Simulation summary

compound, space group, method, hyperbolic window width [eV], average interband dielectric loss factor ε″ over the 800–2500 nm band
CoSn4, Fdd2, r2SCAN meta-GGA, 0.00, 48
La3AgAl3, No. 12, r2SCAN meta-GGA, 0.00, 42
α-ThSi2-type LaGe2, I41/amd, r2SCAN meta-GGA, 0.00, 42
ZrNi4Ge2, No. 136, r2SCAN meta-GGA, 0.00, 48